Simulation summary

| Crystal | Symmetry | System | Theory | Remark | Substitution energy [eV] |
|---|---|---|---|---|---|
| L12 TiPt3 | Pm-3m | Ta substituting for Ti, 1 in 8 | r²SCAN+SOC | doubtful: it includes the strain energy of another functional's geometry | 1.12 |